Calculated properties

Tl2AgRhCl6 (Fm-3m, #225) by optB86b-vdW => effective mass of electrons 0.40 m_e
Pd2In3 (P-3m1, #164), +1.2% (0001) biaxial strain by LDA => average DOS within approximately ±0.2 eV of the Fermi level 0.312 states/eV per atom
Ga2S2Te (Immm) by SevenNet-l3i5 (machine-learned potential) => frequency of the lowest Γ-point optical mode (negative values denote imaginary frequencies) -141.6 cm^-1
W3Se4 (P63/m) by PBEsol => bulk elastic modulus 78 GPa